Simulation summary

Pd7Ni (Fm-3m) / r2SCAN / average volume per atom 14.5 Å3/atom
Pt2NiSb3 (P63/mmc), (10-10) surface / r2SCAN / Ead of H using r²SCAN -0.25 eV / Ead of S using r²SCAN -0.39 eV / difference in adsorption energies (H minus S) at the r²SCAN level 0.14 eV